DFT results

## beta-carborundum, Cd_C center, charge +4
HSE results
remark: from a small supercell, whose images affect the defect strongly; rough, as an atom is too loosely held to be harmonic
stretching force constant between Cd and Si (the 4 nearest Si): 9.2 eV/Å²